With r2SCAN+rVV10, we obtain for the reaction Hf* + 4 F* + 3 C2H6(g) → Hf vacancy + HfF(C2H5)3(g) + 3 HF(g) at a top Hf atom (originally bonded to 6 F) on HfF4(100) (1.52 nm² slab cell) (remark: this method missed its lab check on which materials etch) an overall reaction energy per atom removed of 11.12 eV.
Calculations on the reaction Ga* + 3 F* + 3 Hacac(g) → Ga vacancy + Ga(acac)3(g) + 3 HF(g) at a top Ga atom (originally bonded to 3 F and 2 O) on surface-fluorinated β-Ga2O3(010), 11.6 F nm⁻² (1.37 nm² slab cell) with HSE06-D3(BJ)//r2SCAN+rVV10 (remark: r2SCAN+rVV10 missed its lab check on which materials etch; the surface is metastable, as it has a lower form) yield an overall reaction energy per atom removed of 3.19 eV.
Calculations on the etch reaction Ru(s) + HCOOH(g) → Ru(HCOO)(g) + 0.5 H2(g) of bulk Ru in P63/mmc with rev-vdW-DF2//r2SCAN+rVV10 (remark: only r2SCAN+rVV10 has a lab check's verdict) yield an overall reaction energy per atom removed of 6.04 eV.
Calculations on the reaction Hf* + 4 Cl* + 4 HNMe2(g) → Hf vacancy + Hf(NMe2)4(g) + 4 HCl(g) at a top Hf atom (originally bonded to 4 O and 3 Cl) on chlorinated monoclinic HfO2(-111), with 9.2 Cl per nm² (1.31 nm² cell) with RPBE//r2SCAN+rVV10 (remark: r2SCAN+rVV10 missed its lab check on which materials etch; includes the strain of a crowded layer; may include a rearrangement of the surface) yield an overall reaction energy per atom removed of 1.88 eV.